Calculated properties

## CaScNi2Si4 (Amm2)
r²SCAN results
mean Bader charge (Ca): 1.35 e
mean Bader charge (Sc): 1.62 e
mean Bader charge (Ni): -1.03 e
mean Bader charge (Si): -0.23 e

## orthorhombic MoNi2Si3 (Pmc21, No. 26)
r²SCAN results
mean Bader charge (Mo): 0.25 e
mean Bader charge (Ni): -0.54 e
mean Bader charge (Si): 0.28 e

## monoclinic ZrP2Se (Pm, No. 6)
r2SCAN+rVV10 results
mean Bader charge (Zr): 1.81 e
mean Bader charge (P): -0.38 e
mean Bader charge (Se): -1.06 e

## monoclinic LiCa2BiSe4 (P2/m, No. 10)
r2SCAN+rVV10 results
mean Bader charge (Li): 0.91 e
mean Bader charge (Ca): 1.49 e
mean Bader charge (Bi): 1.24 e
mean Bader charge (Se): -1.28 e

## orthorhombic La2Mg3In4 (Cmce, No. 64)
r²SCAN results
mean Bader charge (La): 1.26 e
mean Bader charge (Mg): 1.32 e
mean Bader charge (In): -1.62 e

## monoclinic Sc2Cr2C3 (C2/m, No. 12)
r²SCAN results
mean Bader charge (Sc): 1.65 e
mean Bader charge (Cr): 0.99 e
mean Bader charge (C): -1.76 e

## tetragonal Hf4AlP (I422, No. 97)
r²SCAN results
mean Bader charge (Hf): 0.73 e
mean Bader charge (Al): -0.75 e
mean Bader charge (P): -2.17 e

## monoclinic RbSrNbO4 (P21/m, No. 11)
r²SCAN results
mean Bader charge (Rb): 0.88 e
mean Bader charge (Sr): 1.63 e
mean Bader charge (Nb): 2.60 e
mean Bader charge (O): -1.28 e

## HfTa4Mo5 (P4/mmm)
r²SCAN results
mean Bader charge (Hf): 1.06 e
mean Bader charge (Ta): 0.55 e
mean Bader charge (Mo): -0.65 e

## triclinic C14H12Cl2F3NO5 (P1, No. 1)
r2SCAN+rVV10 results
mean Bader charge (C): 0.59 e
mean Bader charge (H): 0.11 e
mean Bader charge (O): -1.18 e
mean Bader charge (N): -1.30 e
mean Bader charge (Cl): -0.21 e
mean Bader charge (F): -0.68 e

## tetragonal Mg6AgGa (I4/mmm, No. 139)
r²SCAN results
mean Bader charge (Mg): 0.65 e
mean Bader charge (Ag): -1.99 e
mean Bader charge (Ga): -1.93 e

## orthorhombic Fr2LiTaSe4 (Fddd, No. 70)
r2SCAN+rVV10 results
mean Bader charge (Fr): 0.83 e
mean Bader charge (Li): 0.87 e
mean Bader charge (Ta): 1.81 e
mean Bader charge (Se): -1.08 e

## rhombohedral K3La3SnS8 (R-3m, No. 166)
r2SCAN+rVV10 results
mean Bader charge (K): 0.82 e
mean Bader charge (La): 1.93 e
mean Bader charge (Sn): 1.69 e
mean Bader charge (S): -1.24 e

## orthorhombic K2AgBr3 (Pnma, No. 62)
r2SCAN+rVV10 results
mean Bader charge (K): 0.85 e
mean Bader charge (Ag): 0.43 e
mean Bader charge (Br): -0.71 e

## trigonal Cs3Ca2PuCl9 (P-3m1, No. 164)
r2SCAN+U results
mean Bader charge (Cs): 0.89 e
mean Bader charge (Ca): 1.59 e
mean Bader charge (Pu): 1.58 e
mean Bader charge (Cl): -0.83 e

## trigonal Ni(N2H4)3(NO3)2 (P-3c1, No. 165)
r2SCAN+rVV10 results
mean Bader charge (Ni): 1.18 e
mean Bader charge (O): -0.58 e
mean Bader charge (N): -0.36 e
mean Bader charge (H): 0.43 e

## rhombohedral Li4FeH6 (R-3c, No. 167)
r²SCAN results
mean Bader charge (Li): 0.88 e
mean Bader charge (Fe): 0.25 e
mean Bader charge (H): -0.63 e

## hexagonal LiAuSn (P63/mmc, No. 194)
r²SCAN results
mean Bader charge (Li): 0.88 e
mean Bader charge (Au): -1.17 e
mean Bader charge (Sn): 0.29 e

## hexagonal RuBr3 (P63/mcm, No. 193)
r2SCAN+rVV10 results
mean Bader charge (Ru): 0.85 e
mean Bader charge (Br): -0.28 e

## C8H12N6NiO2S2 (P21/c)
r2SCAN+rVV10 results
mean Bader charge (Ni): 1.40 e
mean Bader charge (C): 0.78 e
mean Bader charge (O): -1.31 e
mean Bader charge (N): -1.43 e
mean Bader charge (H): 0.09 e
mean Bader charge (S): 1.27 e

## monoclinic Sr8AgN2 (C2/m, No. 12)
r2SCAN+rVV10 results
mean Bader charge (Sr): 0.76 e
mean Bader charge (Ag): -1.85 e
mean Bader charge (N): -2.11 e

## HgGe4Br8 (C2/m)
r2SCAN+rVV10 results
mean Bader charge (Hg): 0.01 e
mean Bader charge (Ge): 1.00 e
mean Bader charge (Br): -0.50 e

## monoclinic V3O4F2 (P21, No. 4)
r2SCAN+U results
mean Bader charge (V): 2.07 e
mean Bader charge (O): -1.16 e
mean Bader charge (F): -0.78 e

## YPt4Zn8 (I4/mmm)
r²SCAN results
mean Bader charge (Y): 1.79 e
mean Bader charge (Pt): -1.06 e
mean Bader charge (Zn): 0.31 e